crystal & case & functional & remark & shift in adsorption energy vs. the clean surface (positive if weaker) [eV] \\
\hline
SiH2Cl2 adsorbed on Si-terminated TaSi2(10-12) precovered with 11.8 Si per nm² & 1.53 nm² cell & optB88-vdW//rev-vdW-DF2 & the same calculation in rev-vdW-DF2 missed its lab check on clean surfaces; an adsorbed state may be short-lived; it binds differently on the clean surface & 0.16 \\